{"formula": "Ta7Ru intermetallic", "sg": "Im-3m, #229", "xc": "HSE06 hybrid DFT", "ν_H": 0.394, "longitudinal wave speed c_L in a polycrystal [km/s]": 4.147, "transverse acoustic velocity v_T in polycrystalline form [km/s]": 1.735, "θ_D from elastic constants [K]": 225.8}
{"formula": "ScFe4Ga intermetallic", "sg": "F-43m, #216", "case": "ferromagnetic alignment", "xc": "r2SCAN meta-GGA", "remark": "doubtful", "mean atomic volume [A^3/atom]": 14}
{"formula": "Cd3Zn2Se2Te3", "sg": "R3m", "case": "+2.25% shear strain between [1-100] and [0001]", "xc": "HSE06 hybrid DFT", "theoretical band-gap energy [eV]": 1.2}
{"formula": "SiH2Br2", "sg": "C2/c", "xc": "r2SCAN+D3(BJ)", "⟨d⟩ from the Si site to its 2 NNs [Å]": 1.469}
{"formula": "Pb7Se3Te4", "sg": "R-3m, #166", "case": "under uniaxial strain of +0.8% in the [0001] direction", "xc": "r2SCAN meta-GGA", "hole eff. mass (directional harmonic avg.) [m0]": 0.136, "energy relative to the unstrained structure [meV per atom]": 0.266, "uniaxial stress σ (positive in tension) [GPa]": 0.349}
{"formula": "calcium zinc antimonide (Ca2ZnSb2)", "sg": "C2/m, #12", "case": "(010)-plane biaxial strain: -1%", "xc": "N12", "DOS within ~0.2 eV of E_F [states/eV per atom]": 0.223}
{"formula": "SrNiPt3S5O3", "sg": "Cm, #8", "xc": "r2SCAN+rVV10", "theoretical band-gap energy [eV]": 0.3}
{"formula": "lutetium bismuth oxide (LuBiO4)", "sg": "P21/c, #14", "xc": "DFT (PBEsol)", "lowest optical-branch frequency at the BZ center (negative for an imaginary mode) [cm⁻¹]": 53.48}
{"formula": "chromium selenide (Cr3Se4)", "sg": "R-3, #148", "xc": "MACE-MPA-0 (machine-learned potential)", "lowest optical-branch frequency at the BZ center (negative for an imaginary mode) [cm⁻¹]": 66.32}
{"formula": "GeH8", "sg": "I-4m2", "case": "at 1 GPa", "xc": "mTASK", "CBM effective mass [m0]": 0.86}
{"formula": "In2Ga2AlSb5", "sg": "C2", "xc": "HSE06 hybrid DFT", "theoretical band-gap energy [eV]": 0.7}
{"formula": "BaSrPbRuO6", "sg": "F-43m, #216", "xc": "OFR2", "remark": "not the ground state", "net magnetic moment μ [μ_B/atom]": 0.3}